Calculated properties

We ran r2SCAN+D4 on Bi$_4$O$_7$ [P-1] ((100) biaxial strain, ε$_∥$ = +3%, ε$_⊥$ = 0) and found that its average ε$_∞$ is 5.939 and its n$_{avg}$ (long-wavelength limit, mean over directions) is 2.437.
We ran PET-OMAD-S (machine-learned potential) on SrInAlGe$_2$ [P3m1] and found that its volume is 24.4 A^3/atom.
When Al3As2Sb [Pmn21] is calculated with DFT (PBEsol), the volume is 24.8 A^3/atom.
When Cr$_3$FeAl$_4$ [P4/mmm] is calculated with HSE06 hybrid DFT (remark: not the ground state; doubtful), the formation enthalpy is -0.12 eV per atom.